Calculated properties

Crystal; Space group; System; Theory; Result
MgCdTe₂; Pmc2₁, orthorhombic; -; r²SCAN+rVV10; "averaged Mg self-IFC 80 N/m; averaged Cd self-IFC 76 N/m; averaged Te self-IFC 99 N/m"
YAP (yttrium orthoaluminate); -; at 600 K; r²SCAN; "frequency at 50% cumulative lattice thermal conductivity 88 cm⁻¹; frequency at 90% cumulative lattice thermal conductivity 422 cm⁻¹"